First-principles data

4H-SiC [No. 186], Co substitutional on Si, 4H polytype, charge -1, spin 2, on the hexagonal site of Si, about Cs symmetry, nucleus: C with 4 Si at 1.87 to 1.89 Å, 4.75 Å from the atom with the most spin, mean of 4 alike
functional: HSE06 hybrid DFT
remark: the ground state is unsure
principal ¹³C hyperfine value (smallest in size): 1.15 MHz
principal ¹³C hyperfine value (middle in size): 1.19 MHz
principal ¹³C hyperfine value (largest in size): 3.07 MHz
core-polarization part of the isotropic ¹³C hyperfine coupling: -0.50 MHz